{"compound": "CrS₆V₂", "space_group": "No. 12", "system": "2D form, 2 layers", "method": "r2SCAN+D3(BJ)", "remark": "doubtful: the cells may differ in a second way, such as a distortion that only some of them made, so their differences needn't come from the stated change", "WF [eV]": 5.99}